crystal	space group	method	heat of formation [eV per atom]
Y2GaAg	Fm-3m	optPBE-vdW	-0.5
cubic ordered Sn0.75Ge0.25	No. 225	DFT-HSE06	0.3